First-principles data

According to HSE06 (relaxed in HSE06), a single N-for-O substitution in a low-density model of amorphous InGaZnO4 at 4.75 g/cm³ (at an O site originally bonded to Ga at 1.82 Å, In at 2.07 Å, In at 2.17 Å) (remark: a learned potential made the glass; not checked against measurements, and a related check on crystals missed; one site in one model) has a correlation energy U of 1.24 eV. At the HSE06-D3(BJ)//r2SCAN+rVV10 level, the reaction imidazole → N2C3H3* + H* (by N-H scission, opening one of the surface's Si-O bonds) on amorphous SiO2 with 4.1 OH per 100 Å² of surface (1.45 nm² cell) (remark: r2SCAN+rVV10 missed its lab check on barriers; one patch of a glass that a learned potential made; the slab has a lower form) shows a surface reaction barrier starting from the adsorbed state of 2.44 eV and a TS energy relative to separated reactants of 1.08 eV.